Al4P3As (Amm2), -2.4% biaxial strain in the (001) plane
functional: DFT (LDA)
longest distance from As to its first shell of neighbours: 2.401 Å
strain normal to the (001) plane: 2.417 %

WMo3S8 (P-6m2), -1% biaxial strain in the (0001) plane
functional: GFN1-xTB (tight binding)
remark: doubtful: it relaxed to a cell whose proportions differ from the given one's by over 8%
energy relative to the unstrained cell: 2.233 meV/atom
mean in-plane stress, positive in tension: -2.084 GPa

MoN (P63mc), at 10 GPa, started as wurtzite
functional: PBEsol+SOC
density of states within about 0.2 eV of the Fermi level: 0.628 states/eV per atom

YSc2In2N5 (Imm2), +1% uniaxial strain along [100]
functional: DFT-PBE
energy relative to the unstrained cell: 1.159 meV/atom
uniaxial stress, positive in tension: 2.877 GPa

Zr2V2GeSi (P4mm)
functional: DFT-PBE
density of states within about 0.2 eV of the Fermi level: 0.477 states/eV per atom

GeSi3O8 (P321), +2% biaxial strain in the (0001) plane
functional: rigid-ion Morse (force field)
remark: doubtful
volume: 18 Å³ per atom

In2GeSiO7 (Cm)
functional: PBE+D3
remark: doubtful: it includes the strain energy of another functional's geometry
formation energy: -2.0 eV per atom

antiperovskite Sc3AlC (Pm-3m)
functional: DFT-PBE
shear modulus (Hill average): 83.73 GPa
Young's modulus (Hill average): 196.9 GPa
elastic constant C11: 220.4 GPa
elastic constant C12: 41.58 GPa
elastic constant C44: 80.13 GPa
Poisson's ratio (Hill average): 0.176

beta-BeO
functional: PBEsol+D3(BJ)
formation energy: -2.8 eV per atom
measured: BeO (α, P63mc): formation enthalpy = -145.4 kcal/mol (298 K)

W3MoS8 (Imm2), -3% uniaxial strain along [100]
functional: optB88-vdW
volume: 18 Å³ per atom

Y3GaO6 (Cmc21)
functional: MACE-MPA-0+D3(BJ) (machine-learned potential)
volume: 13 Å³ per atom

CdZnS2 (P-4m2)
functional: DFT-HSE06
theoretical band gap: 2.8 eV

VCoSi (F-43m), -2% biaxial strain in the (001) plane
functional: DFT-PBEsol
hole mass (harmonic mean over directions): 0.645 m_e
energy relative to the unstrained cell: 12.60 meV/atom
mean in-plane stress, positive in tension: -7.922 GPa

GeCrTe3, free-standing 2D crystal
functional: revPBE
electron affinity: 4.5 eV

Mg2Ge (Fm-3m), on the lattice of Mg2Sn
functional: DFT-r2SCAN
Poisson's ratio (Hill average): 0.057
longitudinal speed of sound in a polycrystal: 5.011 km/s
transverse speed of sound in a polycrystal: 3.434 km/s
elastic Debye temperature: 377.7 K
measured: unstrained Mg2Ge (Fm-3m): Debye temperature = 363 K

Ir2Cu (I4/mcm), +2% biaxial strain in the (001) plane, other dimensions held
functional: DFT-PBEsol
density of states within about 0.2 eV of the Fermi level: 1.373 states/eV per atom
energy relative to the unstrained cell: 17.97 meV/atom
mean in-plane stress, positive in tension: 10.66 GPa